First-principles data

At the r2SCAN meta-GGA level, monoclinic Cr₃WTi₂C₆ (C2/m) (-3% uniaxial strain along [010]) shows a net magnetization of 0.51 μB/atom.
According to PBEsol+SOC, cubic Ba₂CoPO₆ (Fm3̄m) has a net magnetization of 0.40 μB/atom.